Calculated properties

PBEsol run on chalcopyrite GaCuS2 in I-42d, No. 122, Hg substituting for Ga (HgGa), 10% Hg doping finished: unit cell dimension a = 5.302 Å, cell length c = 10.53 Å, average distance from the impurity site to the 4 nearest atoms = 2.497 Å, atomic volume change ΔΩ/Ω0 = 1.303 %
PBEsol run on Hf5SiN8 in F-43m, Al substituting for Hf (6-fold site), 10% Al finished: unit cell dimension a = 8.745 Å, average distance from the impurity site to the 6 nearest atoms = 2.125 Å, atomic volume change ΔΩ/Ω0 = -1.895 %
PBE run on Bi2AgIrLu2 in R3m, No. 160 finished: unit cell dimension a = 4.757 Å, cell length c = 23.27 Å
rVV10 run on MoWSTe3 in P3m1, No. 156, vanadium substituting for Mo, site fraction 1/4 finished: unit cell dimension a = 3.495 Å, cell length c = 13.77 Å, average distance from the impurity site to the 6 nearest atoms = 2.702 Å, atomic volume change ΔΩ/Ω0 = -0.202 %
PBE run on GeSi3 in P2/m finished: unit cell dimension a = 6.437 Å, lattice parameter b = 3.898 Å, cell length c = 6.745 Å, density = 3.078 g/cm³, mean nearest-neighbour distance = 2.375 Å, ∠(a, c) of the conventional cell = 90.01 degrees
PBE+D3(BJ) run on MoO3 in Ama2 (remark: doubtful) finished: unit cell dimension a = 6.676 Å, cell length c = 3.988 Å
PBE run on VTaTi2Si4 in Pmm2, No. 25 finished: unit cell dimension a = 3.516 Å, lattice parameter b = 7.488 Å, cell length c = 4.438 Å, density = 6.253 g/cm³, mean nearest-neighbour distance = 2.548 Å, average nearest-neighbor distance around V (CN = 12) = 2.743 Å
PBE run on Pt3Ir in P4/mmm, No. 123 finished: unit cell dimension a = 2.792 Å, cell length c = 7.869 Å, density = 21.05 g/cm³, mean nearest-neighbour distance = 2.754 Å, smallest interatomic separation = 2.741 Å
PBE+D3(BJ) run on ScLiS2 in P3m1, No. 156 finished: unit cell dimension a = 3.922 Å, cell length c = 18.30 Å
r²SCAN+D3(BJ) run on InB3N2P2 in P21/m, No. 11 finished: unit cell dimension a = 5.532 Å, lattice parameter b = 3.050 Å, cell length c = 13.22 Å, density = 3.557 g/cm³, mean nearest-neighbour distance = 1.722 Å, ∠(a, c) of the conventional cell = 96.84 degrees
PBEsol run on AlGaInAs3 in P3m1, No. 156, Zn substituting for Al (ZnAl) (site 2 of 2), 12.5% Zn doping finished: unit cell dimension a = 4.089 Å, cell length c = 20.35 Å, average distance from the impurity site to the 4 nearest atoms = 2.455 Å, atomic volume change ΔΩ/Ω0 = -0.351 %
PBEsol run on In5N2As3 in Cm, No. 8 finished: unit cell dimension a = 6.861 Å, lattice parameter b = 3.961 Å, cell length c = 16.82 Å
r2SCAN run on Ti2N2O in Cc, C substituting for N (site 1 of 2), 8.33% C finished: unit cell dimension a = 8.747 Å, lattice parameter b = 5.173 Å, cell length c = 5.571 Å, average distance from the impurity site to the 4 nearest atoms = 2.113 Å, atomic volume change ΔΩ/Ω0 = 0.805 %
PBEsol run on BiNaSSe in R3m, No. 160 finished: unit cell dimension a = 4.088 Å, cell length c = 20.63 Å, density = 5.722 g/cm³, mean nearest-neighbour distance = 2.874 Å, smallest interatomic separation = 2.840 Å
PBE run on HfZr2CN2 in I4mm, Mo substituting for Hf, 1 in 5 finished: unit cell dimension a = 3.250 Å, cell length c = 13.85 Å, average distance from the impurity site to the 6 nearest atoms = 2.329 Å, atomic volume change ΔΩ/Ω0 = -0.806 %
LDA run on Cr3Co3Ir2 in P-6m2 finished: unit cell dimension a = 5.067 Å, cell length c = 4.012 Å